Computed values

When GaAl$_3$As$_2$Bi$_2$ [No. 8] is calculated with r2SCAN, the mean distance from Bi to its 4 nearest neighbours is 2.685 Å.
We ran r2SCAN on In4AlBi4Sb [P1] and found that its mean distance from Bi to its 4 nearest neighbours is 2.890 Å.